Computed values

We ran DFT-r2SCAN on a free-standing 3 nm thick (110) film of Ir in Fm-3m (22 atomic layers, 300 K, current along [1-10]) (remark: not checked against measurements) and found that its ballistic-limit G/W (chemical potential shift Δμ = -0.2 eV) is 57.6 G₀/nm, its ballistic-limit G/W (chemical potential shift Δμ = -0.1 eV) is 57.8 G₀/nm, its ballistic-limit G/W (chemical potential shift Δμ = +0.1 eV) is 60.4 G₀/nm and its ballistic-limit G/W (chemical potential shift Δμ = +0.2 eV) is 62.4 G₀/nm. We ran r2SCAN on r2SCAN+rVV10 geometries on intact adsorbed RuO4 on hydroxylated m-HfO2(-111) slab with 2.3 singly coordinated and 2.3 bridge-bonded OH groups per nm² of surface (at a coverage of 0.76/nm²) and found that its adsorbate-induced vacuum level shift relative to the adsorbate-free surface is 0.22 eV. When Si(NH2)3(N(CH3)(SiH3)) + HF → SiH3(NHCH3) + SiF(NH2)3 (in water) (1 molar in pure water, molecules treated as undissociated, explicit solvent omitted) is calculated with DLPNO-CCSD(T)/CBS//B3LYP-D4 plus ωB97M-V/SMD solvation (remark: checked against only a few measurements; the continuum hydrates HF too weakly), the ΔG of reaction (25 °C) is -92.3 kJ mol⁻¹. We ran DFT-r2SCAN on an O atom (neighbours Ga at 1.85 Å (which has 4 O), Ga at 1.85 Å (3 O), In at 2.19 Å (4 O); 2.29 Å from the defect) at an O vacancy holding one H (charge 0; as H on metal; the missing O was bonded to 2 In, 1 Ga and 1 Zn; nearest metals In at 1.9 Å, Zn at 2.0 Å, Ga at 2.6 Å, In at 2.6 Å and Zn at 3.0 Å) in non-crystalline In–Ga–Zn oxide with [In]:[Ga]:[Zn] = 1:3:6 (remark: a learned potential made the glass; this form is never the stable one in HSE06) and found that its s-orbital spin population in the atom's PAW sphere is 0.005 electrons and its n_p↑ − n_p↓ within the atomic PAW sphere is 0.043 electrons. When an O atom (neighbours Zn at 1.95 Å (which has 4 O), Zn at 2.00 Å (4 O), Zn at 2.03 Å (4 O), Zn at 2.10 Å (4 O)) in amorphous In-Zn oxide (In:Zn = 1:3) (defect-free, quenched sample 4, 1 eV broadening, energy scale calibrated to ZnO's measured peak) is calculated with LAK with a full core hole on r2SCAN geometries (remark: not checked against measurements; a learned potential made the glass), the X-ray absorption cross-section σ at O K-edge peak 1 of 2 is 1.35 Mb and the maximum cross-section σ_max of O K-edge absorption peak 2 of 2 is 0.59 Mb. We ran DFT-r2SCAN on an In atom (neighbours O at 2.15, 2.18, 2.19, 2.26 and 2.43 Å; H at 1.77 Å; nearest metal Zn at 3.10 Å; 1.77 Å from the defect) at interstitial H (charge -1; as H on metal; nearest metals In at 1.8 Å, Ga at 2.4 Å, Zn at 2.6 Å, Zn at 2.7 Å and Ga at 3.3 Å) in non-crystalline In–Ga–Zn oxide with [In]:[Ga]:[Zn] = 1:1:4 (remark: not checked against measurements; a learned potential made the glass; usually not the lowest form at this charge; without the cell's charged background, about 0.2 eV higher per unit of positive charge; with the core hole its sign may differ) and found that its initial-state In 1s binding energy relative to the average for indium in the defect-free film is -0.09 eV and its In 1s binding energy shift in the initial-state approximation, relative to the same atom without the defect is -0.40 eV. We ran DFT-r2SCAN on an interface-adjacent O vacancy for o-Hf0.5Zr0.5O2(100) on a-SiO2 (0.7 Å into the orthorhombic Hf0.5Zr0.5O2 from interface 1, total charge 0, reaction: the O vacancy + H2 → 2 H on its cations) (remark: one path at one site in one model; the H2 is bound to the site; a doubtful saddle; no saddle lies above both ends; more than one step, with one saddle converged; not checked against measurements) and found that its reverse activation energy is 2.00 eV. We ran rev-vdW-DF2 on H2/Si-terminated CoSi2(111) with an Cl precoverage of 8.1 nm⁻² (simulation cell of 1.12 nm² in the surface plane) (remark: the surface itself rearranges) and found that its adsorbate H–H bond length is 0.75 Å. When an O atom (neighbours In at 2.02 Å (which has 5 O), In at 2.04 Å (5 O), In at 2.15 Å (4 O); 3.19 Å from the defect) at an O vacancy (charge 0; the missing O was bonded to 2 In and 1 Ga; nearest metals In at 1.7 Å, In at 1.8 Å, Ga at 2.2 Å, In at 3.6 Å and Zn at 3.8 Å) in non-crystalline In–Ga–Zn oxide with [In]:[Ga]:[Zn] = 10:1:1 is calculated with HSE06 ΔSCF on r2SCAN geometries (remark: not checked against measurements; a learned potential made the glass; it may ionize in a larger cell), the XPS chemical shift ΔE_b of the O 1s level relative to its mean in the defect-free film is -0.56 eV. We ran transition-state theory on HSE06-D3(BJ)//r2SCAN+rVV10 on the reaction O-[C4H12NSi]* + HfCp2Cl2 → O-Hf(C5H5)2Cl* + [C4H12NSi]Cl (HfCp2Cl2 = dichlorobis(cyclopentadienyl)hafnium) at a full inhibitor layer of bis(dimethylamino)dimethylsilane (bound by SiMe2(NMe2)2 + H* → SiC4H12N* + C2H7N; 2.1 per nm²) on amorphous SiO2 with 4.1×10¹⁴ OH/cm² (1.45 nm² supercell, gas pressure 10 Pa) (remark: not checked against measurements; a higher saddle may lie on the way; one patch of a glass that a learned potential made; the slab has a lower form; with estimated vibrations) and found that its common logarithm of the forward reaction rate coefficient (per second, from the adsorbed state) at 250 °C is -20.4. When an ordered monolayer of the amine C12H27N (R-NH2 → RNH2*, R = dodecyl) on pristine (001) facet of monoclinic-phase WO3 (surface density 1.84 molecules per nm², 1 in each cell) is calculated with r2SCAN+rVV10 on rev-vdW-DF2 geometries (remark: this kind of calculation missed its lab check; such changes were mostly too negative), the surface-dipole contribution to the work function change on coating (vacuum-level step, no band bending) is -1.28 eV. We ran PW6B95-D3(BJ)//ωB97X-D3(BJ) on the gas-phase reaction between AlH(CH3)2 and CH3 yielding AlH(CH2)(CH3) and CH4 by abstraction (remark: the same calculation in ωB97M-V missed its lab check on activation energies) and found that its Δ‡H at 298 K (doublet PES, referenced to separated reactants) is 34.8 kJ mol⁻¹.